Calculated properties

Compound, Symmetry, Functional, Remark, Magnetization M [μ_B/atom]
AlBr5Hg2, P2_1, r2SCAN+rVV10, -, 0.0
TeSO5, P-1, r2SCAN+rVV10, -, 0.0
ordered AgAu2Ga1.5Al1.5O6, C2/m, DFT-HSE06, -, 0.0
Ba17Ge12KLi9Sc9Si6, Pmm2, r2SCAN+rVV10, -, 0.0
Ba2Sr2Sn3O10, Cmce, r2SCAN+rVV10, -, 0.0
Ga2Ti2O7, C2/c, DFT-r2SCAN, -, 0.0
GeLi2PbS4, I-42m, DFT-r2SCAN, -, 0.0
BaCdMoO6Sr, R-3, r2SCAN+rVV10, -, 0.0
ClGaHgS2, Cmc2_1, r2SCAN+rVV10, -, 0.0
Pb3V2O8 (lead(II) orthovanadate), R-3m, DFT-r2SCAN, -, 0.0
Ba7LaO48Ta15Tc, P3, DFT-r2SCAN, the magnetic order is undecided, 0.0
O33Sn8W8, P1, r2SCAN+U, -, 0.0
AlCaLaN4Si, I-4, DFT-HSE06, -, 0.0
BaPd, Pm-3m, DFT-r2SCAN, -, 0.0
Re2Si2Ti, I4/mmm, DFT-r2SCAN, -, 0.0
aktashite (As4Cu6Hg3S12), -, DFT-HSE06, -, 0.0
Be3CdS5Zn, P1, r2SCAN+rVV10, -, 0.0
PdHf8Ge4Te8, R3m, DFT-r2SCAN, -, 0.0
HfN2Sc, R-3m, DFT-PBEsol, -, 0.0
H6K2MnRh, Fm-3m, DFT-r2SCAN, -, 0.0
Zr3Ti3W4Se9S11, P3, r2SCAN+rVV10, -, 0.0
As30HgSn10, R-3m, r2SCAN+rVV10, -, 0.0
Y3BiO3, C2/m, DFT-PBEsol, -, 0.0
Pb3O2(OH)2, I-4, vdW-DF-cx, -, 0.0
AlC3Lu3, Pnma, DFT-r2SCAN, -, 0.0
S3Sn2Sr, Imm2, r2SCAN+rVV10, -, 0.0
Cr4InMnSe8, F-43m, DFT-r2SCAN, -, 1.3
Cs2PbTe2, P-1, DFT-r2SCAN, -, 0.0
Ir3Si, I4/mcm, BEEF-vdW, -, 0.0
ordered Cs0.5K0.5Al3O2N2, I-42d, r2SCAN+rVV10, -, 0.0
O3Sr2Zn, C2/c, DFT-r2SCAN, -, 0.0
N3Sb12SnTiZr19, Cm, DFT-r2SCAN, -, 0.0